DFT results

Cd2SeTe in R3m
functional: MACE-MPA-0 (machine-learned potential)
average volume per atom: 33 Å³/atom

HfCoNiSi2 in I-4m2, (100) face, 7.5-Å-thick slab
functional: DFT (PBE)
near-Fermi-level density of states (DOS, window half-width ≈ 0.2 eV): 0.783 states/eV per atom

2H-SnS2 in P-3m1, two-dimensional structure, 5-layer stack
functional: PBE+D3(BJ)
CBM depth below vacuum: 5.2 eV
observed: SnS2 (P-3m1): electron affinity 4.24 eV

SnSiO4 in Cmmm, neutral O vacancy (4-fold site), 24-atom cell
functional: r2SCAN meta-GGA
average outward movement of the atoms coordinating the defect site: -0.208 Å
maximum host-atom displacement Δr_max: 0.814 Å

InGaAl2O6 in R3
functional: r2SCAN meta-GGA
harmonic average of the effective mass of holes over crystal directions: 1.830 m0

MgZn3O4 in Cm, (010) face, 4.9-Å-thick slab
functional: DFT-LDA
remark: doubtful: it includes the strain energy of another functional's geometry
surface energy per unit area: 1.4 J/m²

TaNbAs2 in Imm2
functional: DFT-LDA
remark: doubtful: it includes the strain energy of another functional's geometry
E_form: -0.7 eV atom⁻¹

TiO2 in Pnma, (010) face, 7.4-Å-thick slab
functional: RPBE+U
CBM depth below vacuum: 3.6 eV
observed: TiO2 (phase not stated): electron affinity 4.1 eV

ZrTiSi2 in Pmc2_1, (010) face, 10.3-Å-thick slab
functional: DFT (PBEsol)
work function φ: 3.8 eV

hexagonal GaTe, two-dimensional structure, 3-layer stack
functional: PBE+D4
IP: 4.7 eV
observed: GaTe (C2/m): ionisation energy 4.95 eV

Au5Ag, film with its surfaces parallel to the (100) planes, roughly 14 Å in thickness, corresponding to a {111} face of the cubic parent
functional: DFT (PBEsol)
calculated Eg: 0.0 eV

InGaSe2 in R3m, two-dimensional structure, 2-layer stack
functional: PET-MAD-S 1.6+D3(BJ) (machine-learned potential)
energy of cleavage: 0.3 J/m²

ZrVF6 in I4/mmm, Ta substituting for Zr, 1 in 4
functional: DFT (PBE)
remark: doubtful: it includes the strain energy of another functional's geometry
substitution energy: 3.8 eV

TiRuGe, (001) film, about 12 Å thick (on the ordered crystal's own axes)
functional: rSCAN
calculated Eg: 0.0 eV

TaNbC2 in P-6m2, (11-20) face, 9.1-Å-thick slab
functional: DFT (PBEsol)
work function φ: 4.0 eV

W12TaMo in P-1
functional: EAM (force field)
vt (polycrystal): 2.832 km/s
elastic Debye temperature θD: 373.2 K

TiNbO4 in Imm2, (100) face, 7.8-Å-thick slab
functional: r2SCAN meta-GGA
remark: doubtful: the average over energy may be far from the value at the Fermi level itself, and can even change the other way
near-Fermi-level density of states (DOS, window half-width ≈ 0.2 eV): 0.558 states/eV per atom

HfZrWMo3 in R3m, Ta substituting for Mo, 1 in 12
functional: RPBE
near-Fermi-level density of states (DOS, window half-width ≈ 0.4 eV): 0.569 states/eV per atom

B2 RuSi, (110) face, 12.5-Å-thick slab
functional: DFT (PBE)
near-Fermi-level density of states (DOS, window half-width ≈ 0.2 eV): 0.311 states/eV per atom

3C-SiC, (110) face, slab thickness 9.3 Å, H-passivated
functional: DFT (PBEsol)
E_surf with the bulk solid and H2 molecules as reference states: -0.032 J/m²

layered hexagonal AlN in P6_3/mmc, C at the N position, on 1 of 24 sublattice sites
functional: SevenNet-l3i5 (machine-learned potential)
substitution energy: 3.4 eV

BiTaSe4, two-dimensional structure
functional: WC
calculated Eg: 0.0 eV

TiSiO4 in Pmn2_1
functional: rigid-ion Morse (force field)
average volume per atom: 9 Å³/atom

TiTaSi4 in F222, Mo at the Ti position, on 1 of 6 sublattice sites
functional: r2SCAN meta-GGA
unit cell dimension a: 4.761 Å
b: 8.310 Å
lattice parameter c: 8.589 Å
doped-site bond distance d_avg, averaged over the 14 nearest neighbours: 2.842 Å
per-atom volume change ΔV/V0: -0.287 %